DFT results

Q: What does SevenNet-0 (machine-learned potential) give for Zn substituting for Ag in rock-salt AgCl (space group Fm-3m) (1 in 16)?
A: The substitution energy is -1.01 eV.

Q: What does DFT-r2SCAN give for a Sb_Cd center in trigonal CdS (space group P-3m1, no. 164) (site fraction 1/18) (remark: doubtful: it includes the strain energy of another functional's geometry)?
A: The substitution energy is 1.88 eV.